Simulation summary

We ran PBEsol on a sheet of HfZr3Se4Te4 and found that its computed bandgap is 0.00 eV. When indium nitride (space group F4̄3m) is calculated with PBEsol0, the computed bandgap is 0.85 eV. When it is measured, the band gap is 0.61 eV (zincblende, direct). We ran LDA on a thin (110)-oriented layer of cesium chloride (about 14 Å thick, with bromine in place of the outermost chlorine) and found that its computed bandgap is 4.42 eV. When intermetallic Li₂Ga(010) (space group Cmcm) (film thickness 14.0 Å) is calculated with PBEsol, the computed bandgap is 0.00 eV. When ordered Ba₀.₅Sr₀.₅Zr₀.₅Ti₀.₅O₃ (space group F4̄3m) is calculated with PBE0, the computed bandgap is 4.70 eV. When a (112̄0) slab of rubidium lanthanum chloride RbLaCl₄ (space group R3̄m) (film thickness 5.1 Å) is calculated with PBE, the computed bandgap is 4.40 eV. We ran PBE on intermetallic CoFe(010) (space group Amm2) (film thickness 8.0 Å) and found that its computed bandgap is 0.00 eV. As measured, bulk CoFe (phase not stated) has a band gap of 0 eV (metallic, no gap). We ran r2SCAN on a (100) slab of barium platinum silicide BaPtSi₃ (space group I4mm) (film thickness 6.6 Å) and found that its computed bandgap is 0.00 eV. In the lab, bulk BaPtSi3 (BaNiSn3 type, I4mm) shows a band gap of 0 eV (a metal, no gap).